Simulation summary

When HfTiV2Si4 (Pm) is calculated with PBEsol, the enthalpy of formation is -0.6 eV/atom.
When Sn2Ge2SeTe3 (No. 8) (+1.6% uniaxial strain along [001], other dimensions held) is calculated with PBE, the avg. NN distance rNN is 2.863 Å, the shortest Te–neighbor distance in the first coordination shell is 2.863 Å and the longest Te bond length in the first coordination shell is 3.426 Å.